Calculated properties

| crystal | space group | system | theory | result |
|---|---|---|---|---|
| CsYSeTe | R3m | on the lattice of CsAcSeTe | HSE06 hybrid DFT | calculated min. direct gap 2.896 eV |
| SrIn₂I₄ (strontium indium iodide) | C2/m, no. 12 | pressurized to 2 GPa | HSE06 hybrid DFT | calculated min. direct gap 2.953 eV |
| sulphur | C222₁, no. 20 | (001)-plane biaxial strain: +1.5% | HSE06+D3 | calculated min. direct gap 2.994 eV; strain energy per atom 0.198 meV per atom; average in-plane stress (tensile positive) 0.150 GPa |
| CaMgTe₂ (calcium magnesium telluride) | R-3m, no. 166 | (0001)-plane biaxial strain: -2.4% | GLLB-SC | calculated min. direct gap 3.937 eV |
| Mg₂Na₂Si₂O₇ | P-31m, no. 162 | - | evGW@r²SCAN | calculated min. direct gap 7.894 eV |
| B₄PAsSb₂ | Pmm2, no. 25 | pressurized to 6 GPa | HLE17 | calculated min. direct gap 0.814 eV |
| Ba₂ScBiO₆ (barium scandium bismuth oxide) | R-3, no. 148 | (0001)-plane biaxial strain: +2% | mBEEF | calculated min. direct gap 1.998 eV |
| Ruddlesden-Popper ZrBa₂O₄ | I4/mmm, no. 139 | (001)-plane biaxial strain: -3% | GW (G0W0@r²SCAN) | calculated min. direct gap 4.888 eV |